With DD-PBE0 on HSE06 geometries, we obtain for N substituting for O paired with Mg substituting for Hf in monoclinic hafnia (charge +2, spin 1/2, on the O site with 3 Hf at a mean 2.08 Å, about C1 symmetry, nucleus: Hf with 7 O at 2.03 to 2.44 Å, 3.51 Å from the atom with the most spin) (remark: the isotropic part lacks core polarization) an isotropic hyperfine coupling constant of ¹⁷⁷Hf of 5.91 MHz and an axial part (A∥ − A_iso)/2 of the ¹⁷⁷Hf hyperfine tensor of 0.77 MHz.